{"formula": "tetragonal MgAl2SnN4", "sg": "I-42m", "xc": "r²SCAN", "density [g/cc]": 4.37, "energy relative to the most stable decomposition products [meV per atom]": 60, "cohesive energy of the solid [eV per atom]": 4.92}
{"formula": "cubic Al8As7N", "sg": "F-43m", "xc": "r2SCAN+rVV10", "density [g/cc]": 3.77, "energy relative to the most stable decomposition products [meV per atom]": 163, "cohesive energy of the solid [eV per atom]": 4.09}
{"formula": "wolframite-type nickel(II) molybdate", "xc": "r²SCAN", "density [g/cc]": 5.77, "energy relative to the most stable decomposition products [meV per atom]": -69, "cohesive energy of the solid [eV per atom]": 5.45}
{"formula": "monoclinic ordered KTe0.5Se1.5", "sg": "P21/c", "xc": "r2SCAN+rVV10", "density [g/cc]": 3.55, "energy relative to the most stable decomposition products [meV per atom]": 8, "cohesive energy of the solid [eV per atom]": 2.90}
{"formula": "gamma′-Ni3Ga", "xc": "OFR2", "density [g/cc]": 9.27, "density of states at the Fermi energy [per eV per atom]": 0.65}
{"formula": "Mg4Hg11TiSe16", "sg": "I-42m", "xc": "r2SCAN+rVV10", "density [g/cc]": 6.67, "energy relative to the most stable decomposition products [meV per atom]": 86, "cohesive energy of the solid [eV per atom]": 2.55, "density of states at the Fermi energy [per eV per atom]": 0.13}
{"formula": "rhombohedral ordered Sc2.5In0.5N2", "sg": "R-3m", "xc": "r²SCAN", "density [g/cc]": 4.83, "energy relative to the most stable decomposition products [meV per atom]": 2, "cohesive energy of the solid [eV per atom]": 6.02, "density of states at the Fermi energy [per eV per atom]": 0.20}
{"formula": "tetragonal dysprosium orthoniobate (DyNbO4)", "sg": "I41/a", "xc": "r²SCAN", "density [g/cc]": 7.17, "energy relative to the most stable decomposition products [meV per atom]": -111}
{"formula": "LiMgPd2", "sg": "Fm-3m", "xc": "r²SCAN", "density [g/cc]": 7.04, "energy relative to the most stable decomposition products [meV per atom]": -14, "cohesive energy of the solid [eV per atom]": 3.47, "density of states at the Fermi energy [per eV per atom]": 0.18}
{"formula": "trigonal Sc3Sb2S", "sg": "P-3m1", "xc": "r2SCAN+rVV10", "density [g/cc]": 5.07, "energy relative to the most stable decomposition products [meV per atom]": 59, "cohesive energy of the solid [eV per atom]": 4.97, "density of states at the Fermi energy [per eV per atom]": 0.31}
{"formula": "rhombohedral NbMo31O48", "sg": "R3", "xc": "r2SCAN+U", "density [g/cc]": 6.62, "energy relative to the most stable decomposition products [meV per atom]": 26, "density of states at the Fermi energy [per eV per atom]": 0.14}
{"formula": "Pd2Be", "sg": "I4/mmm", "xc": "r²SCAN", "density [g/cc]": 9.92, "energy relative to the most stable decomposition products [meV per atom]": -14, "cohesive energy of the solid [eV per atom]": 4.50, "density of states at the Fermi energy [per eV per atom]": 0.30}
{"formula": "triclinic Cu2ZnSiSeS3", "sg": "P1", "xc": "r2SCAN+rVV10", "density [g/cc]": 4.45, "energy relative to the most stable decomposition products [meV per atom]": 4, "cohesive energy of the solid [eV per atom]": 3.95}
{"formula": "triclinic Ca5TiSn4(BO3)10", "sg": "P-1", "xc": "r²SCAN", "density [g/cc]": 3.99, "energy relative to the most stable decomposition products [meV per atom]": 3, "cohesive energy of the solid [eV per atom]": 6.22}
{"formula": "trigonal HgPt2S3", "sg": "P-3m1", "xc": "r²SCAN", "density [g/cc]": 9.80, "energy relative to the most stable decomposition products [meV per atom]": -1, "cohesive energy of the solid [eV per atom]": 3.89, "density of states at the Fermi energy [per eV per atom]": 0.10}
{"formula": "hexagonal ScZr", "sg": "P-6m2", "xc": "r²SCAN", "density [g/cc]": 4.72, "energy relative to the most stable decomposition products [meV per atom]": 37, "cohesive energy of the solid [eV per atom]": 4.83, "density of states at the Fermi energy [per eV per atom]": 1.26}
{"formula": "La27Pt17Si", "sg": "P1", "xc": "r²SCAN", "density [g/cc]": 9.34, "energy relative to the most stable decomposition products [meV per atom]": 18, "cohesive energy of the solid [eV per atom]": 5.63, "density of states at the Fermi energy [per eV per atom]": 0.92}
{"formula": "tetragonal PaB4", "sg": "P4/mbm", "case": "non-spin-polarized", "xc": "r2SCAN+rVV10", "density [g/cc]": 9.07, "cohesive energy of the solid [eV per atom]": 7.06, "density of states at the Fermi energy [per eV per atom]": 0.468}
{"formula": "cubic ordered CdTe0.75Se0.25", "sg": "P-43m", "xc": "r2SCAN+rVV10", "density [g/cc]": 5.74, "energy relative to the most stable decomposition products [meV per atom]": 11, "cohesive energy of the solid [eV per atom]": 2.50}
{"formula": "monoclinic YTa(AsO4)2(SO4)", "sg": "Cc", "xc": "r²SCAN", "density [g/cc]": 3.83, "energy relative to the most stable decomposition products [meV per atom]": 55, "cohesive energy of the solid [eV per atom]": 5.34}
{"formula": "tetragonal MgBeSe2", "sg": "I-42d", "xc": "r²SCAN", "density [g/cc]": 3.72, "energy relative to the most stable decomposition products [meV per atom]": 44, "cohesive energy of the solid [eV per atom]": 3.80}
{"formula": "Na2ZrGe2O7", "sg": "P-1", "xc": "r²SCAN", "density [g/cc]": 4.06, "energy relative to the most stable decomposition products [meV per atom]": -6, "cohesive energy of the solid [eV per atom]": 5.34}
{"formula": "cubic zirconium(IV) selenide (ZrSe2)", "sg": "Fd-3m", "xc": "r²SCAN", "density [g/cc]": 5.17, "energy relative to the most stable decomposition products [meV per atom]": 9, "cohesive energy of the solid [eV per atom]": 5.15, "measured": "ZrSe2 (P-3m1): cohesive energy = 5.09 eV per atom (heats of formation); ZrSe2 (hexagonal, P-3m1): density = 5.48 g/cm³"}
{"formula": "MnCo3B4", "sg": "Pm", "xc": "r²SCAN", "density [g/cc]": 7.30, "energy relative to the most stable decomposition products [meV per atom]": 56, "cohesive energy of the solid [eV per atom]": 5.55, "density of states at the Fermi energy [per eV per atom]": 0.44}